With r2SCAN+rVV10, we obtain for the band of the bend of OH bonded to Sn (the lower in wavenumber of 2 such; 2 modes per cell) at the reacting site before the step Sn-O-H* + HfCl4 → Sn-O-HfCl3* + HCl (earlier: SnCl4 binds at O-H and loses Cl as HCl, then H2O replaces the grafted group's Cl with OH, releasing HCl (three times)) on low-cristobalite SiO2(101) (single-silanol coverage: 4.9 nm⁻²) (supercell cross-section 1.6 nm²) (remark: not checked against measurements) an I_IR per cell (E ⊥ surface) of 27 km/mol.